Simulation summary

Mo3Al [No. 223], Cr3Si-type crystal, [111] tensile test, cell otherwise free to relax; DFT-r2SCAN; volume change (at 15% tensile strain) 6.9 %; volume change (at 17.5% tensile strain) 8.0 %; volume change (at 20% tensile strain) 9.1 %; volume change (at 22.5% tensile strain) 10.0 %; volume change (at 25% tensile strain) 10.8 %
Cu (copper) [No. 225], periodically ordered alloy containing 1 Zn_Cu per 16 Cu lattice sites, neutral Cu15Zn cell of space group Im-3m, uniaxial tension along [110], other stress components relaxed; DFT-r2SCAN; volume change (at 8.8% tensile strain) 1.5 %; volume change (at 10% tensile strain) 1.5 %
ZnO (zinc oxide) [No. 186], wurtzite, under hydrostatic tensile stress; DFT-r2SCAN; volume change (at 10.2% mean linear strain) 34.0 %
Pd (palladium) [No. 225], under [100] uniaxial tensile stress; DFT-r2SCAN (remark: a lower, probably false magnetic state was set aside; past the first instability in r2SCAN); volume change (at 37.5% tensile strain) 18.8 %; volume change (at 40% tensile strain) 20.6 %; volume change (at 42.5% tensile strain) 22.5 %; volume change (at 45% tensile strain) 24.3 %
LiF (lithium fluoride) [No. 225], under [111] uniaxial tensile stress; DFT-r2SCAN (remark: past the first instability in r2SCAN); volume change (at 17.5% tensile strain) 15.7 %; volume change (at 20% tensile strain) 18.4 %; volume change (at 22.5% tensile strain) 21.4 %; volume change (at 25% tensile strain) 24.5 %; volume change (at 27.5% tensile strain) 27.9 %; volume change (at 30% tensile strain) 31.5 %
GaAs (gallium arsenide) [No. 216], periodically ordered alloy containing 1 Ge_Ga per 8 Ga lattice sites, F-43m Ga7GeAs8 cell, zero net charge, (111)[11-2] shear deformation with all other strains free to relax; DFT-r2SCAN; volume change (at 21% shear strain) -2.2 %; volume change (at 24.5% shear strain) -2.7 %; volume change (at 28% shear strain) -3.3 %; volume change (at 31.5% shear strain) -3.9 %; volume change (at 35% shear strain) -4.6 %; volume change (at 38.5% shear strain) -5.4 %
GaSb (gallium antimonide) [No. 216], [100] tensile test under a steady hydrostatic tensile preload of 2 GPa, otherwise free to deform, stress and strain zeroed after preloading; DFT-r2SCAN; volume change (at 15% tensile strain) 9.2 %; volume change (at 17.5% tensile strain) 11.0 %; volume change (at 20% tensile strain) 12.9 %; volume change (at 22.5% tensile strain) 14.6 %; volume change (at 25% tensile strain) 16.2 %; volume change (at 27.5% tensile strain) 17.8 %
HfC (hafnium carbide) [No. 225], under [111] uniaxial tensile stress; DFT-r2SCAN; volume change (at 1% tensile strain) 0.6 %; volume change (at 2.5% tensile strain) 1.5 %; volume change (at 5% tensile strain) 3.2 %; volume change (at 7.5% tensile strain) 4.9 %; volume change (at 10% tensile strain) 6.7 %; volume change (at 12.5% tensile strain) 8.5 %
Co (cobalt) [No. 194], fully relaxed (11-22)[-1-123] shear deformation; DFT-PBEsol; volume change (at 14.9% shear strain) 1.3 %; volume change (at 15.8% shear strain) 1.4 %; volume change (at 17.5% shear strain) 1.6 %
PdSi (palladium monosilicide) [No. 62], MnP-type cell with c > a > b, [100] shear loading on (010), otherwise stress-free; DFT-r2SCAN; volume change (at 1.4% shear strain) 0.0 %; volume change (at 3.5% shear strain) 0.1 %; volume change (at 7% shear strain) 0.5 %; volume change (at 10.5% shear strain) 1.0 %; volume change (at 14% shear strain) 1.7 %; volume change (at 17.5% shear strain) 2.5 %
BAs [F-43m], in compression along [100], other stresses relaxed; DFT-r2SCAN; volume change (at 24% compressive strain) -9.5 %; volume change (at 26% compressive strain) -10.0 %; volume change (at 28% compressive strain) -10.6 %; volume change (at 30% compressive strain) -11.1 %
Ge3N4 [P63/m], β-Si3N4-type structure, in tension along [10-10], other stresses relaxed; DFT-r2SCAN; volume change (at 1% tensile strain) 0.4 %; volume change (at 2.5% tensile strain) 1.1 %; volume change (at 5% tensile strain) 2.0 %; volume change (at 7.5% tensile strain) 3.0 %; volume change (at 10% tensile strain) 4.1 %; volume change (at 12.5% tensile strain) 5.1 %
TiAl3 [I4/mmm], D022 structure, in shear on (001) along [110], other stresses relaxed; DFT-r2SCAN; volume change (at 1.4% shear strain) 0.0 %; volume change (at 3.5% shear strain) 0.1 %; volume change (at 7% shear strain) 0.5 %; volume change (at 10.5% shear strain) 1.0 %; volume change (at 14% shear strain) 1.8 %; volume change (at 17.5% shear strain) 2.7 %
TaSi2 [P6222], C40 structure, in shear on (0001) along [01-10], other stresses relaxed; DFT-r2SCAN; volume change (at 18.8% shear strain) 1.0 %; volume change (at 19.2% shear strain) 1.1 %; volume change (at 20.1% shear strain) 1.2 %; volume change (at 21% shear strain) 1.4 %
WC (tungsten carbide) [No. 187], WC prototype, uniaxial deformation normal to the (11-20) plane, zero transverse strain; DFT-r2SCAN; volume change (at 18% tensile strain) 18.0 %; volume change (at 21% tensile strain) 21.0 %; volume change (at 24% tensile strain) 24.0 %; volume change (at 27% tensile strain) 27.0 %; volume change (at 30% tensile strain) 30.0 %; volume change (at 33% tensile strain) 33.0 %
PtAl2 [Fm-3m], fluorite-type structure, in shear on (111) along [11-2], other stresses relaxed; DFT-r2SCAN; volume change (at 1.4% shear strain) 0.0 %; volume change (at 3.5% shear strain) 0.0 %; volume change (at 7% shear strain) 0.0 %; volume change (at 10.5% shear strain) 0.1 %; volume change (at 14% shear strain) 0.1 %
Re (rhenium) [No. 194], under [10-10] uniaxial tensile stress; DFT-r2SCAN (remark: in r2SCAN the structure is unstable, or nearly so, even before it's strained); volume change (at 15% tensile strain) 6.6 %; volume change (at 17.5% tensile strain) 7.9 %; volume change (at 20% tensile strain) 9.2 %; volume change (at 22.5% tensile strain) 10.5 %; volume change (at 25% tensile strain) 11.7 %; volume change (at 27.5% tensile strain) 12.8 %
TiN [Fm-3m], ordered alloy with Hf on 1 of 8 Ti sites, neutral Ti7HfN8 cell of symmetry Fm-3m, in tension along [100], other stresses relaxed; DFT-r2SCAN; volume change (at 13.8% tensile strain) 9.3 %; volume change (at 15% tensile strain) 10.1 %; volume change (at 17.5% tensile strain) 11.8 %
NbN (niobium nitride) [No. 225], isotropic in-plane tensile strain, (111) orientation, out-of-plane lattice spacing optimized; DFT-r2SCAN (remark: in r2SCAN the structure is unstable, or nearly so, even before it's strained); volume change (at 12% biaxial strain) 9.0 %; volume change (at 12.9% biaxial strain) 9.0 %; volume change (at 14% biaxial strain) 8.6 %; volume change (at 16% biaxial strain) 2.5 %
InP (indium phosphide) [No. 216], periodically ordered alloy containing 1 Ge_In per 8 In lattice sites, neutral In7GeP8 supercell, space group F-43m, uniaxial tension along [111], all other stress components relaxed; DFT-r2SCAN; volume change (at 1% tensile strain) 0.4 %; volume change (at 2.5% tensile strain) 1.1 %; volume change (at 5% tensile strain) 2.3 %; volume change (at 7.5% tensile strain) 3.6 %; volume change (at 10% tensile strain) 5.1 %; volume change (at 12.5% tensile strain) 6.8 %
NiSi (nickel monosilicide) [No. 62], MnP-type, b < a < c, uniaxial strain perpendicular to (010), transverse lattice vectors fixed; DFT-r2SCAN (remark: past the first instability in r2SCAN); volume change (at 15% tensile strain) 15.0 %; volume change (at 18% tensile strain) 18.0 %; volume change (at 21% tensile strain) 21.0 %; volume change (at 24% tensile strain) 24.0 %; volume change (at 27% tensile strain) 27.0 %; volume change (at 30% tensile strain) 30.0 %
Y2O3 [Ia-3], bixbyite-type structure, in tension along [100], other stresses relaxed; DFT-r2SCAN; volume change (at 1% tensile strain) 0.3 %; volume change (at 2.5% tensile strain) 0.8 %; volume change (at 5% tensile strain) 1.8 %; volume change (at 7.5% tensile strain) 2.7 %; volume change (at 10% tensile strain) 3.7 %; volume change (at 12.5% tensile strain) 4.9 %
RuSi (ruthenium monosilicide) [No. 221], fully relaxed (123)[-1-11] shear deformation; DFT-r2SCAN (remark: past the first instability in r2SCAN); volume change (at 17.5% shear strain) 1.9 %; volume change (at 21% shear strain) 2.4 %; volume change (at 24.5% shear strain) 2.9 %
MoSi2 (molybdenum disilicide) [No. 180], C40-type, [0001] tensile loading, transverse and shear stresses relaxed; DFT-r2SCAN (remark: treated as a metal, though r2SCAN gives it a small gap; past the first instability in r2SCAN); volume change (at 15% tensile strain) 9.0 %; volume change (at 17.5% tensile strain) 10.9 %; volume change (at 20% tensile strain) 12.8 %; volume change (at 22.5% tensile strain) 14.8 %; volume change (at 25% tensile strain) 16.8 %; volume change (at 27.5% tensile strain) 18.8 %
TiSi2 (titanium disilicide) [No. 180], C40-type, [0001] tensile loading, transverse and shear stresses relaxed; DFT-r2SCAN (remark: past the first instability in r2SCAN); volume change (at 12.5% tensile strain) 10.7 %; volume change (at 15% tensile strain) 12.9 %; volume change (at 17.5% tensile strain) 15.1 %; volume change (at 20% tensile strain) 16.9 %; volume change (at 22.5% tensile strain) 18.8 %; volume change (at 25% tensile strain) 20.6 %
CuZn [Pm-3m], in shear on (110) along [1-11], other stresses relaxed; DFT-r2SCAN; volume change (at 7% shear strain) 0.0 %
CuBe [No. 221], fully relaxed (110)[001] shear deformation; DFT-r2SCAN (remark: past the first instability in r2SCAN); volume change (at 14% shear strain) 1.3 %; volume change (at 17.5% shear strain) 2.0 %; volume change (at 21% shear strain) 2.7 %; volume change (at 24.5% shear strain) 3.6 %; volume change (at 28% shear strain) 4.5 %